compound  system  method  remark  result
perovskite SrTiO3 with 1 In for Ti and 1 Ta for Ti in 8 formula units  lowest arrangement found, stress-free, space group Cm, pseudocubic axes a ≤ b ≤ c, single domain at 0 K and fixed strain  LDA  the same calculation in r2SCAN+rVV10 missed its lab check; functionals give different space groups; the cell is polar, so this may be a frozen ferroelectric's response; omits the quantum motion that keeps real SrTiO3 non-polar  effective dielectric constant along the b axis over a ±1 MV/cm field range 150; electric-field-induced polarisation at 1 MV/cm along the stiffer of +b and −b 12.71 μC cm⁻²; dielectric energy density at 1 MV/cm applied in the less easily polarised sense of the b axis 4.61 J/cm³; induced dipole moment per unit volume at 1 MV/cm along the dielectrically softer sense of b 13.69 μC cm⁻²; stored energy density at 1 MV/cm along the b axis for the softer field polarity 4.72 J/cm³
an extra Ru atom in amorphous silicon oxycarbide with 9% C and no H  mean over cells' lowest sites  PBEsol on r2SCAN geometries  not checked against measurements; the glass is a bond-switching model; this method may prefer other sites; inside a band  (+2/+3) defect level above the top of the valence band -0.23 eV
MFM capacitor at V = 0 (film: Pca21 Hf₀.₅Zr₀.₅O₂ (001), both electrodes: TiN (111) with Ti termination)  8 cation planes thick, ordered alloy, rock-salt TiN strained to fit the film, abrupt single-domain model, polarization counted from cubic fluorite, polarized from bottom to top, with one O vacancy between cation planes 6 and 7 from the bottom, on a site that is fourfold in the bulk, one per 79 Å², neutral cell  PBEsol on r2SCAN+rVV10 geometries  not checked against measurements; the film became distorted at an interface  formation energy of a vacancy with respect to O₂ at 0 K, without correction 5.80 eV
gaseous GeCl3(NC4H8)⁻  doublet, anion of: trichloro(pyrrolidino)germane  ωB97X-D3(BJ)  -  Hirshfeld atomic charge of Ge 0.28 e; Hirshfeld q_min(Cl) -0.34 e; Hirshfeld charge of the most positive chlorine atom -0.29 e; Hirshfeld charge on the pyrrolidino ligand -0.31 e; net Hirshfeld spin population at the Ge site 0.45; lowest Hirshfeld spin population (N_α − N_β) on one Cl atom 0.09
InGaZnO₄ (amorphous)  O atom (bonded to 1 In, 1 Ga and 1 Zn; 4.00 Å from the defect) at interstitial H (charge -1; as a hydroxyl; nearest metals Ga at 2.4 Å, Zn at 2.6 Å, In at 2.8 Å, Ga at 3.1 Å and Zn at 3.3 Å)  r2SCAN  not checked against measurements; a learned potential made the glass; metals trap two of the electrons, and in HSE06 such forms are almost never as stable as charge +1; includes a lasting rearrangement of the glass; without the cell's charged background, about 0.2 eV higher per unit of positive charge; with the core hole its sign may differ  initial-state oxygen 1s core-electron binding energy minus its mean value in the film without defects -0.70 eV; initial-state ΔBE(O 1s) vs. the same atom without the defect -0.20 eV
bare C54-TiSi₂(001) vs. a-SiO₂ (4.1 OH/nm²)  initial uptake of tricarbonyl(trimethylenemethane)ruthenium after the inhibitor butanal (100 Pa; a full layer wherever it stays), precursor supplied at 10 Pa  transition-state theory on rev-vdW-DF2//r2SCAN+rVV10 (no better than guessing on published processes)  this method missed its lab check on sticking probabilities; first steps on ideal surfaces, not a film's selectivity; one patch of a glass that a learned potential made; the reference surface relaxed to a lower form; the slab has a lower form; this approach missed its lab check on selectivity; uptake on TiSi2(001) is rough  log10(rate on TiSi₂(001) / rate on SiO₂) at 150 °C -20.4
monoclinic (P21/c) Hf0.5Zr0.5O2 with Ca on 6.25% of the cation sites and compensating vacancies on 3.12% of the O sites  clamped to the polar phase's (001) plane at +2% biaxial strain, in its own lowest orientation, one quasi-random Hf15Zr15Ca2O62 cell  r2SCAN+rVV10  -  average Bader charge of Ca 1.58 e; average Bader charge of Hf 2.72 e; average Bader charge of Zr 2.68 e; average Bader charge of O -1.36 e
Co-doped tetragonal (P42/nmc) ZrO₂ with Co on 3.12% of cation sites and compensating vacancies on 1.56% of O sites  0 GPa, Zr₃₁CoO₆₃ quasirandom supercell, single configuration  r2SCAN+rVV10  this method missed its lab check  ΔE relative to the polar Pca2_1 phase 15.3 meV per formula unit
gas-phase ion-pair formation e⁻ + Fe(CO)3(SMe2) → Fe(CO)2(SMe2)⁻ + CO⁺ + e⁻  -  ωB97M-V//ωB97X-D3(BJ)  not checked against measurements; a ground state's spin is unsure; spin-contaminated  thermochemical threshold E_th(0 K) 15.02 eV
atomic bromine overlayer on the Mo/Si-terminated tetragonal MoSi₂(110) surface  simulation cell of 1.25 nm² in the surface plane  optB88-vdW//rev-vdW-DF2  not checked against measurements  average formation energy per adsorbate at a coverage of 0.8 nm⁻², relative to gas-phase Br₂ -2.10 eV; average formation energy per adsorbate at a coverage of 3.2 nm⁻², relative to gas-phase Br₂ -2.02 eV; average formation energy per adsorbate at a coverage of 5.6 nm⁻², relative to gas-phase Br₂ -1.98 eV; average formation energy per adsorbate at a coverage of 6.4 nm⁻², relative to gas-phase Br₂ -1.85 eV; average formation energy per adsorbate at a coverage of 7.2 nm⁻², relative to gas-phase Br₂ -1.74 eV
reaction Ti(N(CH3)2)3(Cp)* → Ti(N(CH3)2)3* + (Cp)* on Al-terminated Al3Ti(110)  -  optB88-vdW//rev-vdW-DF2  this method puts whole depositions too far uphill  ΔE_rxn (species adsorbed separately) -0.84 eV
a-In–Ga–Zn–O with cation ratio In:Ga:Zn = 4:1:1  O atom (bonded to 4 In; 3.56 Å from the defect) at an O vacancy (charge +2; the missing O was bonded to 3 In and 1 Zn; nearest metals In at 2.3 Å, In at 2.4 Å, In at 2.4 Å, Zn at 2.7 Å and Ga at 3.6 Å)  r2SCAN  such values missed their lab check; a learned potential made the glass; includes a lasting rearrangement of the glass  C_Q (e²qQ/h) of ¹⁷O -0.76 MHz; EFG tensor asymmetry 0.53
dissociation of SbHCl into SbH and Cl in the gas phase  -  PBE0-D3(BJ)//ωB97X-D3(BJ)  not checked against measurements  bond dissociation energy at 0 K 3.17 eV
B4 ZnO  interstitial hafnium (Hfᵢ) diffusion, path: the lowest for long-range travel within one plane, charge +4  PBEsol  not checked against measurements  E_mig 1.80 eV; ΔV_m (> 0 if the migration barrier rises under compression) -0.3 Å3; biaxial strain sensitivity of the activation energy for migration, (001) plane, tension positive 91 meV/%; lowest (signed) strain coefficient of the migration energy among orientations, under uniaxial tension along [100] 4 meV/%; max. dE_m/dε over orientations (uniaxial stress ∥ [100], tensile ε > 0) 37 meV/%
dipolar dissociation (DD) channel e⁻ + NbS₂ → S⁻ + [NbS]⁺ + e⁻ (gas phase)  -  CCSD(T)//ωB97X-D3(BJ)  not checked against measurements  thermochemical threshold E_th(0 K) 10.35 eV
monoclinic HfO₂(010) sandwiched between TiN(001) electrodes with an excess of 3.7 O atoms/nm²  Hf atom (bonded to 5 O at 1.90 to 2.31 Å; 2.3 Å from the defect's centre; 3.0 Å into the monoclinic HfO2(010) from the electrode's outer plane) at an O vacancy (2.0 Å into the monoclinic HfO2(010) from the electrode's outer plane) in a stack  PBEsol ΔSCF on r2SCAN geometries  atoms' shifts narrowly missed their lab check; one small model of the interface; a lower structure may be missing; a final state screened by an electron from the metal, up to 1 eV under the poorly screened one; the frozen core made Hf's shifts 21% too large in test molecules  Hf 4f chemical shift relative to the same atom in the absence of the defect 0.00 eV; initial-state contribution to the Hf 4f core-level shift relative to the same atom without the defect 0.27 eV; core-hole screening contribution to the Hf 4f shift with respect to the same atom in the absence of the defect -0.27 eV